Simulation summary

KP (P212121) / Boltzmann equation in r2SCAN+rVV10 / directionally averaged lattice thermal conductivity κL at 300 K from the r2SCAN phonon BTE 1.16 W/mK
Mg2TiSiO6 (R-3) / r2SCAN meta-GGA / calculated electronic band gap 4.08 eV
CdNaSb (Pnma), temperature: 600 / scattering in proportion to the density of states in r2SCAN with spin-orbit coupling / thermopower of the undoped material at 600 K with DOS-proportional scattering -222 μV K⁻¹
Bi3TeBr7 (P3m1), compare: mixture / BEEF-vdW against the same mixture (remark: relaxed again to a c axis 9% longer than its try's) / ΔE vs. competing-phase mixture (BEEF-vdW) 12 meV/atom
ZrCuLiS3 (Cmcm) / r2SCAN meta-GGA / average volume per atom 18.3 Å^3/atom
GeS2 (Cmc21) / r2SCAN meta-GGA / calculated minimum direct band gap 1.70 eV
TaBeNaO4 (Pnma) / DFT (PBEsol) / net magnetization 0.00 μ_B/atom
PbMgC2O6 (R-3) / DD-r2SCANH with spin-orbit coupling / smallest vertical gap relative to the band gap Eg, both from DD-r2SCANH 0.11 eV
Cd(SeCN)2 (P21/c) / r2SCAN meta-GGA / net magnetization 0.00 μ_B/atom
Zr2PdSeS3 (Pm) / r2SCAN, averaged at 300 K / average effective mass of holes 0.58 m_e
SrBe3P3 (Pm-3n) / DFT (PBEsol) / frequency of the lowest Γ-point optical mode 56 cm-1 / ω_max(Γ) without LO-TO splitting 644 cm-1 / Sr vibrational wavenumber (in phase with its own images) 59 cm-1
TbNiCuSi6 (Cmcm) / r2SCAN meta-GGA (remark: 4f moments left out) / net magnetization 0.00 μ_B/atom
Cs2SiP2 (Ibam) / r2SCAN meta-GGA / mass density 3.53 g/cm3 / E_compound − E_competing phases -119 meV/atom / cohesive energy of the solid 3.18 eV/atom
SbBO3 (P21/c) / DFT (PBEsol) / E_form -1.84 eV/atom
TcReTi (P4/mmm) / r2SCAN meta-GGA / E_form -0.38 eV/atom
SnPd2Te6 (P-3m1) / r2SCAN meta-GGA / E_form -0.26 eV/atom
Re2SnO9 (C2/c) / a learned potential, on a structure that the potential relaxed and DFT didn't / equilibrium volume V0 from ML force field relaxation only (no DFT relaxation) 15.39 Å^3/atom / ΔEf with both energy and relaxation from an ML potential instead of DFT -1.569 eV/atom / machine-learned force field energy above the hull of competing phases (MLFF-optimised geometry, not optimised by DFT) 51 meV/atom
CuK2P (Cmcm), gap: own, wavelength: 589, thickness: 500 / r2SCAN+rVV10 / calculated blueshift of the optical absorption onset from the electronic band gap 0.33 eV / calculated Kane energy parameter of the lowest vertical band-to-band transition 0.24 eV / polarization-dependent absorption edge shift 0.51 eV / α at λ = 589 nm 14.83 per μm / theoretical maximum solar cell efficiency for a film 500 nm thick 24.6 % / n at 589 nm 3.54
Th2Bi (I4/mmm) / r2SCAN meta-GGA / average volume per atom 32.1 Å^3/atom
Chevrel phase Mo6HoSe8 / r2SCAN+rVV10 (remark: 4f moments left out) / net magnetization 0.00 μ_B/atom
Cu3Ni2Li3 (P-62m) / PET-OMat / temperature derivative of pressure at constant volume and 300 K from a machine-learned interatomic potential 3.99 MPa/K
Tm4RhHg2Zn (I4/mmm) / r2SCAN meta-GGA (remark: 4f moments left out) / net magnetization 0.00 μ_B/atom
Pd3Th2Ge4 (Cmcm) / r2SCAN meta-GGA / average volume per atom 19.6 Å^3/atom
PtSbAs (P213) / r2SCAN meta-GGA / mass density 10.61 g/cm3 / cohesive energy of the solid 4.24 eV/atom
Zn3CsPI4 (P3m1) / r2SCAN+rVV10 / mass density 4.70 g/cm3 / E_compound − E_competing phases 21 meV/atom / cohesive energy of the solid 2.50 eV/atom
Ba2ZnTeO6 (C2/m), temperature: 300 / r2SCAN meta-GGA / four-phonon (4ph) share of scattering among the phonons responsible for heat transport at 300 K from the Peierls–Boltzmann equation in r2SCAN 26 % / cutoff MFP giving half of the total lattice thermal conductivity at 300 K by the BTE with the r2SCAN meta-GGA 5.2 nm
TiNaCs3O4 (P213) / HSE06 hybrid DFT / calculated electronic band gap 3.58 eV
Rb2Bi2O5 (P4/mmm) / r2SCAN meta-GGA / mass density 6.74 g/cm3 / E_compound − E_competing phases 67 meV/atom / cohesive energy of the solid 3.54 eV/atom / N(EF) 0.12 per eV per atom
Si35BC35N (P31m) / time-dependent r2SCAN / main EELS peak energy (TDDFT) 22.7 eV
Ga4SiP2S (I-4) / r2SCAN meta-GGA / ε_inf 9.74 / frequency of the lowest Γ-point optical mode 97 cm-1 / highest zone-centre phonon wavenumber with the longitudinal-optical (LO) correction 421 cm-1
PtYSb (F-43m) / r2SCAN meta-GGA / direction-averaged phonon thermal conductivity of the isotopically pure crystal at 300 K from the Boltzmann transport equation with r2SCAN 4.19 W/mK / four-phonon (4ph) share of scattering among the phonons responsible for heat transport at 300 K from the Peierls–Boltzmann equation in r2SCAN 7 %
ErPmCl6 (P-6) / DFT (PBEsol) / constant-volume pressure rise per kelvin at 300 K from DFT-PBEsol 2.32 MPa/K / (∂T/∂P)_S at 300 K from PBEsol 11.0 K/GPa